Calculated properties

When Ca8AuGa2 (C2/m, no. 12) is calculated with r²SCAN, the ħω_p (intraband, unscreened) is 1.78 eV, the smallest principal Drude plasma energy ħω_p is 1.49 eV, the first (lowest) plasmon energy is 10.49 eV, the plasmonic quality factor −ε_1/ε_2 at 633 nm is 0.48, the absorptance averaged over the solar spectrum in the opaque limit is 42 % and the daylight transmission at 10 nm thickness is 37 %.
We ran r²SCAN on SrCu3Ga2 (Cmcm, no. 63) and found that its ħω_p (intraband, unscreened) is 3.90 eV, its smallest principal Drude plasma energy ħω_p is 3.53 eV, its first (lowest) plasmon energy is 12.16 eV, its plasmonic quality factor −ε_1/ε_2 at 633 nm is 0.63, its absorptance averaged over the solar spectrum in the opaque limit is 37 % and its daylight transmission at 10 nm thickness is 31 %.
When CaPd12Bi3 (P4/mmm) is calculated with r²SCAN, the ħω_p (intraband, unscreened) is 2.47 eV, the smallest principal Drude plasma energy ħω_p is 1.77 eV, the plasmonic quality factor −ε_1/ε_2 at 633 nm is 0.09, the absorptance averaged over the solar spectrum in the opaque limit is 38 %, the daylight transmission at 10 nm thickness is 15 % and the spectral width of the hyperbolic regime is 0.00 eV.
We ran r²SCAN on Co2Ni2Pt (C2/m) and found that its ħω_p (intraband, unscreened) is 6.07 eV, its smallest principal Drude plasma energy ħω_p is 5.92 eV, its plasmonic quality factor −ε_1/ε_2 at 633 nm is 0.42, its absorptance averaged over the solar spectrum in the opaque limit is 29 %, its daylight transmission at 10 nm thickness is 17 % and its spectral width of the hyperbolic regime is 0.00 eV.
We ran r²SCAN on MgNi2As2 (C2/m, no. 12) and found that its ħω_p (intraband, unscreened) is 4.66 eV, its smallest principal Drude plasma energy ħω_p is 3.97 eV, its first (lowest) plasmon energy is 17.64 eV, its absorptance averaged over the solar spectrum in the opaque limit is 45 %, its daylight transmission at 10 nm thickness is 29 % and its spectral width of the hyperbolic regime is 0.00 eV.
We ran r²SCAN on TiMoS3 (P2_1/m, no. 11) and found that its ħω_p (intraband, unscreened) is 2.49 eV, its smallest principal Drude plasma energy ħω_p is 2.01 eV, its first (lowest) plasmon energy is 22.10 eV, its absorptance averaged over the solar spectrum in the opaque limit is 58 %, its daylight transmission at 10 nm thickness is 42 % and its spectral width of the hyperbolic regime is 0.00 eV.
When La2Pd4Cu3 (Cmce, no. 64) is calculated with r²SCAN, the ħω_p (intraband, unscreened) is 2.98 eV, the smallest principal Drude plasma energy ħω_p is 2.93 eV, the first (lowest) plasmon energy is 9.57 eV, the absorptance averaged over the solar spectrum in the opaque limit is 45 %, the daylight transmission at 10 nm thickness is 24 % and the spectral width of the hyperbolic regime is 0.00 eV.
When Mg4NiCu3 (P4/mmm, no. 123) is calculated with r²SCAN, the ħω_p (intraband, unscreened) is 7.46 eV, the smallest principal Drude plasma energy ħω_p is 7.36 eV, the first (lowest) plasmon energy is 13.75 eV, the plasmonic quality factor −ε_1/ε_2 at 633 nm is 0.63, the absorptance averaged over the solar spectrum in the opaque limit is 22 % and the daylight transmission at 10 nm thickness is 21 %.
When La2Pd3GaAl4 (P-4m2) is calculated with r²SCAN, the ħω_p (intraband, unscreened) is 3.99 eV, the smallest principal Drude plasma energy ħω_p is 2.34 eV, the first (lowest) plasmon energy is 13.15 eV, the plasmonic quality factor −ε_1/ε_2 at 633 nm is 0.39, the absorptance averaged over the solar spectrum in the opaque limit is 38 % and the daylight transmission at 10 nm thickness is 30 %.
When Ni2TaAl (P63/mmc) is calculated with r²SCAN, the ħω_p (intraband, unscreened) is 2.54 eV, the smallest principal Drude plasma energy ħω_p is 2.18 eV, the first (lowest) plasmon energy is 16.73 eV, the absorptance averaged over the solar spectrum in the opaque limit is 49 %, the daylight transmission at 10 nm thickness is 16 % and the spectral width of the hyperbolic regime is 0.00 eV.
When LaCuAuIn (F-43m, no. 216) is calculated with r²SCAN, the ħω_p (intraband, unscreened) is 4.50 eV, the first (lowest) plasmon energy is 12.05 eV, the plasmonic quality factor −ε_1/ε_2 at 633 nm is 0.93, the absorptance averaged over the solar spectrum in the opaque limit is 35 %, the daylight transmission at 10 nm thickness is 40 % and the average interband ε₂ between 800 and 2500 nm is 52.
We ran r²SCAN on IrPd3Al4 (R3) and found that its ħω_p (intraband, unscreened) is 4.19 eV, its smallest principal Drude plasma energy ħω_p is 3.77 eV, its first (lowest) plasmon energy is 19.48 eV, its absorptance averaged over the solar spectrum in the opaque limit is 47 %, its daylight transmission at 10 nm thickness is 30 % and its spectral width of the hyperbolic regime is 0.00 eV.
We ran r²SCAN on YPd4In2Al (R-3m, no. 166) and found that its ħω_p (intraband, unscreened) is 5.92 eV, its smallest principal Drude plasma energy ħω_p is 5.40 eV, its first (lowest) plasmon energy is 2.25 eV, its transparency window width above the plasmon energy is 0.00 eV, its plasmonic quality factor −ε_1/ε_2 at 633 nm is 0.99 and its absorptance averaged over the solar spectrum in the opaque limit is 34 %.
When Sc3AuN (Pm-3m, no. 221) is calculated with r²SCAN, the ħω_p (intraband, unscreened) is 2.45 eV, the first (lowest) plasmon energy is 12.61 eV, the absorptance averaged over the solar spectrum in the opaque limit is 56 %, the daylight transmission at 10 nm thickness is 27 % and the average interband ε₂ between 800 and 2500 nm is 17.
When Y5As4Te (C2/m, no. 12) is calculated with r²SCAN+rVV10, the ħω_p (intraband, unscreened) is 3.34 eV, the smallest principal Drude plasma energy ħω_p is 3.14 eV, the first (lowest) plasmon energy is 1.04 eV, the transparency window width above the plasmon energy is 0.45 eV, the absorptance averaged over the solar spectrum in the opaque limit is 64 % and the daylight transmission at 10 nm thickness is 43 %.
When La2GaGe2 (C2/m) is calculated with r²SCAN, the ħω_p (intraband, unscreened) is 1.92 eV, the smallest principal Drude plasma energy ħω_p is 1.73 eV, the first (lowest) plasmon energy is 13.31 eV, the absorptance averaged over the solar spectrum in the opaque limit is 50 %, the daylight transmission at 10 nm thickness is 23 % and the spectral width of the hyperbolic regime is 0.00 eV.
When La2NiPd3Ga4 (P-4m2, no. 115) is calculated with r²SCAN, the ħω_p (intraband, unscreened) is 4.25 eV, the smallest principal Drude plasma energy ħω_p is 2.82 eV, the first (lowest) plasmon energy is 12.63 eV, the plasmonic quality factor −ε_1/ε_2 at 633 nm is 0.63, the absorptance averaged over the solar spectrum in the opaque limit is 35 % and the daylight transmission at 10 nm thickness is 35 %.
We ran r²SCAN on Sc4C2ON (I-4m2, no. 119) and found that its ħω_p (intraband, unscreened) is 3.64 eV, its smallest principal Drude plasma energy ħω_p is 3.01 eV, its first (lowest) plasmon energy is 13.49 eV, its absorptance averaged over the solar spectrum in the opaque limit is 59 %, its daylight transmission at 10 nm thickness is 51 % and its spectral width of the hyperbolic regime is 0.00 eV.
We ran r²SCAN on Ca2YMg6 (P6/mmm) and found that its ħω_p (intraband, unscreened) is 4.29 eV, its smallest principal Drude plasma energy ħω_p is 3.83 eV, its first (lowest) plasmon energy is 10.62 eV, its plasmonic quality factor −ε_1/ε_2 at 633 nm is 0.91, its absorptance averaged over the solar spectrum in the opaque limit is 27 % and its daylight transmission at 10 nm thickness is 37 %.
When AgZn6Ga5 (Pmmm, no. 47) is calculated with r²SCAN, the ħω_p (intraband, unscreened) is 7.22 eV, the smallest principal Drude plasma energy ħω_p is 6.08 eV, the first (lowest) plasmon energy is 13.17 eV, the plasmonic quality factor −ε_1/ε_2 at 633 nm is 0.85, the absorptance averaged over the solar spectrum in the opaque limit is 20 % and the daylight transmission at 10 nm thickness is 11 %.
We ran r²SCAN on Mg2NbRh5B2 (P4/mbm, no. 127) and found that its ħω_p (intraband, unscreened) is 2.98 eV, its smallest principal Drude plasma energy ħω_p is 2.85 eV, its first (lowest) plasmon energy is 8.60 eV, its absorptance averaged over the solar spectrum in the opaque limit is 46 %, its daylight transmission at 10 nm thickness is 23 % and its spectral width of the hyperbolic regime is 0.00 eV.
We ran r²SCAN on SmMgPt (P-62m, no. 189) and found that its ħω_p (intraband, unscreened) is 3.50 eV, its smallest principal Drude plasma energy ħω_p is 2.89 eV, its first (lowest) plasmon energy is 12.44 eV, its plasmonic quality factor −ε_1/ε_2 at 633 nm is 0.11, its absorptance averaged over the solar spectrum in the opaque limit is 38 % and its daylight transmission at 10 nm thickness is 26 %.
When Ba2Au3Sn (Imm2, no. 44) is calculated with r²SCAN, the ħω_p (intraband, unscreened) is 2.81 eV, the smallest principal Drude plasma energy ħω_p is 2.30 eV, the plasmonic quality factor −ε_1/ε_2 at 633 nm is 0.13, the absorptance averaged over the solar spectrum in the opaque limit is 49 %, the daylight transmission at 10 nm thickness is 38 % and the spectral width of the hyperbolic regime is 0.00 eV.
We ran r²SCAN+U+rVV10 on CuMn2O6 (P-31m, no. 162) and found that its ħω_p (intraband, unscreened) is 2.32 eV, its smallest principal Drude plasma energy ħω_p is 1.79 eV, its first (lowest) plasmon energy is 9.22 eV, its absorptance averaged over the solar spectrum in the opaque limit is 69 %, its daylight transmission at 10 nm thickness is 55 % and its spectral width of the hyperbolic regime is 0.00 eV.
We ran r²SCAN on NdRuSi3 (I4mm, no. 107) and found that its ħω_p (intraband, unscreened) is 4.39 eV, its smallest principal Drude plasma energy ħω_p is 4.00 eV, its first (lowest) plasmon energy is 17.02 eV, its absorptance averaged over the solar spectrum in the opaque limit is 43 %, its daylight transmission at 10 nm thickness is 19 % and its spectral width of the hyperbolic regime is 0.00 eV.
We ran r²SCAN on Ti2Mn3Fe (R-3m, no. 166) and found that its ħω_p (intraband, unscreened) is 2.97 eV, its first (lowest) plasmon energy is 9.89 eV, its plasmonic quality factor −ε_1/ε_2 at 633 nm is 0.09, its absorptance averaged over the solar spectrum in the opaque limit is 38 %, its daylight transmission at 10 nm thickness is 16 % and its spectral width of the hyperbolic regime is 0.00 eV.
We ran r²SCAN on ScZr2Zn6 (P6/mmm, no. 191) and found that its ħω_p (intraband, unscreened) is 4.02 eV, its smallest principal Drude plasma energy ħω_p is 3.57 eV, its first (lowest) plasmon energy is 15.04 eV, its plasmonic quality factor −ε_1/ε_2 at 633 nm is 0.17, its absorptance averaged over the solar spectrum in the opaque limit is 46 % and its daylight transmission at 10 nm thickness is 36 %.
We ran r²SCAN on SmNiGe3 (Cmmm) and found that its ħω_p (intraband, unscreened) is 4.04 eV, its smallest principal Drude plasma energy ħω_p is 2.48 eV, its first (lowest) plasmon energy is 16.20 eV, its absorptance averaged over the solar spectrum in the opaque limit is 45 %, its daylight transmission at 10 nm thickness is 23 % and its spectral width of the hyperbolic regime is 0.00 eV.
When Ti2P (P-62m) is calculated with r²SCAN, the ħω_p (intraband, unscreened) is 2.24 eV, the smallest principal Drude plasma energy ħω_p is 2.01 eV, the first (lowest) plasmon energy is 19.62 eV, the plasmonic quality factor −ε_1/ε_2 at 633 nm is 0.36, the absorptance averaged over the solar spectrum in the opaque limit is 41 % and the daylight transmission at 10 nm thickness is 27 %.
We ran r²SCAN on Zr4Fe5Al (P4/mmm, no. 123) and found that its ħω_p (intraband, unscreened) is 3.02 eV, its smallest principal Drude plasma energy ħω_p is 1.68 eV, its first (lowest) plasmon energy is 18.13 eV, its absorptance averaged over the solar spectrum in the opaque limit is 42 %, its daylight transmission at 10 nm thickness is 20 % and its spectral width of the hyperbolic regime is 0.00 eV.
When ZrZn3 (Pmmn, no. 59) is calculated with r²SCAN, the ħω_p (intraband, unscreened) is 4.70 eV, the smallest principal Drude plasma energy ħω_p is 3.72 eV, the first (lowest) plasmon energy is 14.37 eV, the plasmonic quality factor −ε_1/ε_2 at 633 nm is 0.09, the absorptance averaged over the solar spectrum in the opaque limit is 45 % and the daylight transmission at 10 nm thickness is 35 %.
We ran r²SCAN on CaTlH (P4/nmm) and found that its ħω_p (intraband, unscreened) is 4.59 eV, its smallest principal Drude plasma energy ħω_p is 2.95 eV, its first (lowest) plasmon energy is 8.72 eV, its absorptance averaged over the solar spectrum in the opaque limit is 44 %, its daylight transmission at 10 nm thickness is 20 % and its spectral width of the hyperbolic regime is 0.03 eV.